Computed values

Calculations on a (110)-oriented surface of CO4Sc4Y (space group I4/m) with r2SCAN yield an E_surf of 1.39 J/m².
Calculations on the (10-10) surface of CaGaSiH (space group P3m1) with r²SCAN+rVV10 yield an E_surf of 1.03 J/m².
Calculations on a (100)-oriented surface of As4TiW4 (space group I4/m) with r2SCAN yield an E_surf of 1.54 J/m².
With r²SCAN+rVV10, we obtain for a (103)-oriented surface of AsGe2KPt (space group I4mm) an E_surf of 0.69 J/m².
With r2SCAN, we obtain for a (103)-oriented surface of MoSi2-type PdTi2 an E_surf of 1.92 J/m².
Calculations on the (10-12) surface of Ba2ThN2 (space group P-3m1) with r²SCAN+rVV10 yield an E_surf of 0.56 J/m².
Calculations on a (110)-oriented surface of CsCl-type BeRh with PBE yield an E_surf of 2.26 J/m².
With r2SCAN, we obtain for a (10-12)-oriented surface of Cu2N2Th (space group P-3m1) (alternative termination) (remark: perhaps lowered by a distortion) an E_surf of 0.96 J/m².
Calculations on a (111)-oriented surface of AsRhTi (space group Pnma) with r2SCAN yield an E_surf of 1.75 J/m².
Calculations on the (111) surface of Au2Bi (space group Fd-3m) with PBE (remark: perhaps lowered by a distortion) yield an E_surf of 0.65 J/m².
Calculations on a (001)-oriented surface of S2Th3 (space group I4/mmm) with PBE yield an E_surf of 0.61 J/m².
Calculations on the (301) surface of DyLuS3 (space group Pnma) with r2SCAN yield an E_surf of 0.80 J/m².
Calculations on a (211)-oriented surface of AgY (space group Pm-3m) with PBE yield an E_surf of 1.06 J/m².
Calculations on a (111)-oriented surface of SiTc2W (space group Fm-3m) with r²SCAN+rVV10 yield an E_surf of 3.33 J/m².
Calculations on the (100) surface of Hf2Sb3Te (space group P4/nmm) with r²SCAN+rVV10 yield an E_surf of 0.68 J/m².
Calculations on a (001)-oriented surface of B2BaRh2 (space group I4/mmm) with r2SCAN yield an E_surf of 0.87 J/m².